First-principles data

Within PBEsol, HfSnS4 [Cmmm] (+1.5% strain along the [100] axis, no transverse cell relaxation) is found to have a mean nearest-neighbour (NN) spacing of 2.508 angstrom, a shortest S–X distance (X in the first shell) of 2.494 angstrom and a longest S bond length in the first coordination shell of 2.636 angstrom.
ZrVW [Imma] (-1.5% biaxial strain parallel to (001), zero out-of-plane strain) was studied in PBE, where its mean nearest-neighbour (NN) spacing equals 2.767 angstrom, its shortest V–X distance (X in the first shell) equals 2.622 angstrom and its longest V bond length in the first coordination shell equals 2.631 angstrom.
Within rVV10, TiMoTe4 [P-6m2] (+1.5% shear strain between [11-20] and [0001]) is found to have a mean nearest-neighbour (NN) spacing of 2.788 angstrom, a shortest Mo–X distance (X in the first shell) of 2.782 angstrom and a longest Mo bond length in the first coordination shell of 2.784 angstrom.
Within PBE+D3(BJ), TaWSe4 [C2/m] (+3% biaxial strain in the (100) plane, other dimensions held) is found to have a mean nearest-neighbour (NN) spacing of 2.572 angstrom, a shortest W–X distance (X in the first shell) of 2.565 angstrom and a longest W bond length in the first coordination shell of 2.572 angstrom.
w-BAs (+2.4% biaxial strain parallel to (0001), zero out-of-plane strain) was studied in PBEsol, where its mean nearest-neighbour (NN) spacing equals 2.094 angstrom, its shortest B–X distance (X in the first shell) equals 2.094 angstrom and its longest B bond length in the first coordination shell equals 2.103 angstrom.
Within PBEsol, La4Pt3O10 [I4/mmm] (on the lattice of La4Ni3O10) is found to have a mean nearest-neighbour (NN) spacing of 2.061 angstrom and a mean Pt-site bond distance (CN = 6) of 1.965 angstrom.
Within PBEsol, CdHgZn3S5 [R3m] (-2.25% biaxial strain parallel to (11-20), zero out-of-plane strain) is found to have a mean nearest-neighbour (NN) spacing of 2.336 angstrom, a shortest Zn–X distance (X in the first shell) of 2.277 angstrom and a longest Zn bond length in the first coordination shell of 2.335 angstrom.
Within r2SCAN, SiO2 [P6222] (+2.4% biaxial strain parallel to (10-10), zero out-of-plane strain) is found to have a mean nearest-neighbour (NN) spacing of 1.627 angstrom, a shortest O–X distance (X in the first shell) of 1.626 angstrom and a longest O bond length in the first coordination shell of 1.631 angstrom.
MoB [I41/amd] (+2% uniaxial strain along [110], other dimensions held) was studied in PBEsol, where its mean nearest-neighbour (NN) spacing equals 2.090 angstrom, its shortest Mo–X distance (X in the first shell) equals 2.303 angstrom and its longest Mo bond length in the first coordination shell equals 2.495 angstrom.
Within PBEsol, Co3Zn3As2 [Pmm2] (lattice parameters set to Pt3Zn3As2 values) is found to have a mean nearest-neighbour (NN) spacing of 2.472 angstrom and a mean Co-site bond distance (CN = 12) of 2.793 angstrom.
Within r2SCAN, Sr3HfSn2O9 [P4/mmm] (lattice parameters set to Sr3HfTi2O9 values) is found to have a mean nearest-neighbour (NN) spacing of 2.151 angstrom and a mean Sn-site bond distance (CN = 6) of 1.989 angstrom.
Within PBEsol, HfPtSi [Pnma] (+3.6% biaxial strain parallel to (001), zero out-of-plane strain) is found to have a mean nearest-neighbour (NN) spacing of 2.586 angstrom, a shortest Hf–X distance (X in the first shell) of 2.769 angstrom and a longest Hf bond length in the first coordination shell of 3.541 angstrom.
TiCl4 [P2/c] (-2.4% biaxial strain parallel to (001), zero out-of-plane strain) was studied in PBE+D3(BJ), where its mean nearest-neighbour (NN) spacing equals 2.253 angstrom, its shortest Cl–X distance (X in the first shell) equals 2.185 angstrom and its longest Cl bond length in the first coordination shell equals 2.558 angstrom.
PdCuAl2 [P-3m1] (lattice parameters set to AuCuAl2 values) was studied in PBEsol, where its mean nearest-neighbour (NN) spacing equals 2.560 angstrom and its mean Pd-site bond distance (CN = 8) equals 2.575 angstrom.
BaSrIrO4 [I4mm] (+3% shear strain between [110] and [001]) was studied in PBEsol, where its mean nearest-neighbour (NN) spacing equals 2.152 angstrom, its shortest Ba–X distance (X in the first shell) equals 2.506 angstrom and its longest Ba bond length in the first coordination shell equals 2.866 angstrom.
Within r2SCAN, a sheet of NbZrS2Te2 (+1.2% in-plane biaxial strain) is found to have a mean nearest-neighbour (NN) spacing of 2.622 angstrom, a thickness between the outermost atoms of 3.788 angstrom, a shortest Zr–X distance (X in the first shell) of 2.567 angstrom and a longest Zr bond length in the first coordination shell of 2.567 angstrom.